DFT results

compound  space group  system  method  remark  result
diamond cubic Si  -  complex of a substitutional carbon dopant and fluorine at an interstitial site (C_Si–F_i), total spin moment of 1 μB in the 0 charge state and 0 μB in the -1 charge state, with a metastable structure in the -1 charge state  DD-r2SCAN  one charge is never the lowest (negative U); one charge would lose its carrier to a band  mass-weighted displacement ΔQ between the charge states (0/-1) 1.95 amu^½ Å; largest displacement of an atom between the charge states (0/-1) 0.31 Å
cubic Y2O3  Ia-3  Sn on Y's site, on the Y site with 6 O neighbours at a mean 2.28 Å, net spin 0 μB at charge -1 and 1 μB at charge -2  hybrid DFT (HSE06)  one charge is never the lowest (negative U)  mass-weighted displacement ΔQ between the charge states (-1/-2) 5.24 amu^½ Å; largest displacement of an atom between the charge states (-1/-2) 0.41 Å
interstitial hydrogen near the interface between amorphous HfO2 and monolayer WSe2  -  5.6 Å from interface 2 in a-HfO2, bonded to 1 O for q = +1 and to 3 Hf for q = -1  HSE06+D3(BJ)  one site in one model; one charge is only metastable; this method missed its lab check; includes rebonding  mass-weighted displacement ΔQ between the charge states (+1/0) 13.3 amu^½ Å
HfZrO4  Pc  complex of a tantalum atom occupying a hafnium lattice site and hydrogen at an interstitial site (Ta_Hf–H_i), total spin moment of 1 μB in the -1 charge state and 0 μB in the -2 charge state, with a metastable structure in the -2 charge state  DD-r2SCAN  -  mass-weighted displacement ΔQ between the charge states (-1/-2) 4.81 amu^½ Å; largest displacement of an atom between the charge states (-1/-2) 0.26 Å
wurtzite AlN  P63mc  complex of a silicon atom occupying an aluminum lattice site and an aluminum monovacancy (Si_Al–V_Al), N↑ − N↓ equivalent to 2 μB at q = 0 and 1 μB at q = -1  hybrid DFT (HSE06)  -  mass-weighted displacement ΔQ between the charge states (0/-1) 1.21 amu^½ Å; largest displacement of an atom between the charge states (0/-1) 0.12 Å
rutile (TiO2)  -  nickel atom occupying a titanium lattice site (Ni_Ti), N↑ − N↓ equivalent to 0 μB at q = 0 and 1 μB at q = -1  HISS  the same atoms are lower as another defect; the spin is unsure; depends on the cell's size  mass-weighted displacement ΔQ between the charge states (0/-1) 2.27 amu^½ Å; largest displacement of an atom between the charge states (0/-1) 0.17 Å
hexagonal La2O3  -  copper atom occupying a lanthanum lattice site (Cu_La), N↑ − N↓ equivalent to 1 μB at q = +1 and 0 μB at q = 0  DD-r2SCAN  it has rearranged away from the named sites; the same atoms are lower as another defect  mass-weighted displacement ΔQ between the charge states (+1/0) 3.67 amu^½ Å; largest displacement of an atom between the charge states (+1/0) 0.20 Å
rutile SnO2  P42/mnm  Ir on Sn's site, net spin 1 μB at charge +2 and 2 μB at charge +1  DD-r2SCAN  -  mass-weighted displacement ΔQ between the charge states (+2/+1) 1.48 amu^½ Å; largest displacement of an atom between the charge states (+2/+1) 0.08 Å
beta-Ga2O3  C2/m  complex of a lithium atom occupying a gallium lattice site and an oxygen monovacancy (Li_Ga–V_O), O site with 3 Ga neighbours at a mean 1.91 Å and Ga site with 6 O neighbours at a mean 2.00 Å, magnetic moment 1 μ_B at q = -1 and 0 μ_B at q = -2, metastable configuration at q = -2  DFT (r2SCAN)  one charge is never the lowest (negative U)  mass-weighted displacement ΔQ between the charge states (-1/-2) 5.54 amu^½ Å; largest displacement of an atom between the charge states (-1/-2) 0.56 Å
C  Fd-3m  Au on C's site, net spin 2 μB at charge -1 and 1 μB at charge -2  DD-r2SCAN  -  mass-weighted displacement ΔQ between the charge states (-1/-2) 1.23 amu^½ Å; largest displacement of an atom between the charge states (-1/-2) 0.08 Å
beta-Si3N4  P63/m  Al on Si's site next to Si on N's site, on the N site with 3 Si neighbours at a mean 1.74 Å, net spin 1 μB at charge -1 and 0 μB at charge -2  DD-r2SCAN  one charge is never the lowest (negative U); the pair isn't bound at some charges  mass-weighted displacement ΔQ between the charge states (-1/-2) 2.33 amu^½ Å; largest displacement of an atom between the charge states (-1/-2) 0.31 Å
zinc-blende GaAs  F-43m  interstitial As, net spin 0 μB at charge +1 and 1 μB at charge 0, in a metastable form at charge 0  HISS  -  mass-weighted displacement ΔQ between the charge states (+1/0) 13.33 amu^½ Å; largest displacement of an atom between the charge states (+1/0) 0.76 Å
hexagonal GaN  -  complex of a lithium atom occupying a gallium lattice site and an oxygen atom occupying a nitrogen lattice site (Li_Ga–O_N), N↑ − N↓ equivalent to 2 μB at q = +1 and 1 μB at q = 0  DD-r2SCAN  -  mass-weighted displacement ΔQ between the charge states (+1/0) 1.89 amu^½ Å; largest displacement of an atom between the charge states (+1/0) 0.23 Å
quartz (SiO2)  P3221  complex of a hafnium atom occupying a silicon lattice site and fluorine at an interstitial site (Hf_Si–F_i), total spin moment of 1 μB in the 0 charge state and 0 μB in the -1 charge state, with a metastable structure in the -1 charge state  DFT (r2SCAN)  -  mass-weighted displacement ΔQ between the charge states (0/-1) 3.76 amu^½ Å; largest displacement of an atom between the charge states (0/-1) 0.29 Å
4H-SiC  -  complex of a nitrogen atom occupying a carbon lattice site and an oxygen atom occupying a carbon lattice site (N_C–O_C), hexagonal and quasi-cubic C sites, net spin 1 μB at charge 0 and 0 μB at charge -1, metastable configuration at charge -1  DFT (r2SCAN)  one charge is never the lowest (negative U); one charge would lose its carrier to a band  mass-weighted displacement ΔQ between the charge states (0/-1) 2.63 amu^½ Å; largest displacement of an atom between the charge states (0/-1) 0.29 Å
interstitial O near the interface of SiO2 on Si0.5Ge0.5(001) strained to Si  -  2.4 Å into the amorphous SiO2 from interface 1, bonded to 2 Si at charge 0, bonded to 2 Si at charge -2  hybrid DFT (HSE06)  one site in one model; one charge is only metastable; includes a wider rearrangement of the stack; the defect moves or rebonds away from this site; not converged with the cell's size; its depth differs with its charge; this method missed its lab check; includes rebonding  mass-weighted displacement ΔQ between the charge states (0/-2) 16.8 amu^½ Å
H interstitial near the amorphous La2O3/amorphous SiO2 interface  -  distance to interface 1 = 5.5 Å, in a-La2O3, local coordination 1 La + 1 O at q = +2, 4 La at q = -1  hybrid DFT (HSE06)  one site in one model; includes a wider rearrangement of the stack; not converged with the cell's size; its depth differs with its charge; this method missed its lab check; includes rebonding  mass-weighted displacement ΔQ between the charge states (+1/-1) 28.9 amu^½ Å
monoclinic ZrO2  P21/c  palladium atom occupying a zirconium lattice site (Pd_Zr), N↑ − N↓ equivalent to 0 μB at q = -2 and 1 μB at q = -3  hybrid DFT (HSE06)  -  mass-weighted displacement ΔQ between the charge states (-2/-3) 1.96 amu^½ Å; largest displacement of an atom between the charge states (-2/-3) 0.21 Å
tetragonal SrTiO3  I4/mcm  Ag on Ti's site, net spin 0 μB at charge +1 and 1 μB at charge 0  DD-r2SCAN  the same atoms are lower as another defect; one charge is never the lowest (negative U); depends on the cell's size; may include a distortion of the host itself  mass-weighted displacement ΔQ between the charge states (+1/0) 1.91 amu^½ Å; largest displacement of an atom between the charge states (+1/0) 0.15 Å